Calculated properties

a-Al₂O₃ with an OH site density of 7.2 sites/nm², reaction O-H* + Mo(PhEt)2 → O-Mo(PhEt)(PhEt·H)* (Mo(PhEt)2 = bis(ethylbenzene)molybdenum) at a full inhibitor layer of acetic acid (bound by AcOH + OH* → C2H3O2* + H2O; 5.4 per nm²), 1.11 nm² cell; r²SCAN+rVV10 (remark: an unconfirmed saddle; one patch of a glass that a learned potential made; the reference layer relaxed to a lower form; the slab has a lower form); Bader net atomic charge of the reacting O at the saddle point -1.44 e; Bader net atomic charge of the reacting H at the saddle point 0.37 e; Bader net atomic charge of the reacting Mo at the saddle point 1.42 e; Bader net atomic charge of the reacting C at the saddle point -0.15 e
amorphous SiO₂ surface bearing 4.1 OH groups per nm², reaction O-H* + (O)2AlCl* → (O)3Al* + HCl (later ligand exchange; following O-H* + AlCl3 → O-AlCl2* + HCl and then O-H* + O-AlCl2* → (O)2AlCl* + HCl; the grafted Al is bonded to two O and one OH of the surface), 1.45 nm² cell; r²SCAN+rVV10 (remark: one patch of a glass that a learned potential made); Bader net atomic charge on the reacting O atom, transition state -1.65 e; Bader net atomic charge on the reacting H atom, transition state 0.41 e; Bader net atomic charge on the reacting Al atom, transition state 2.57 e; Bader net atomic charge on the reacting Cl atom, transition state -0.42 e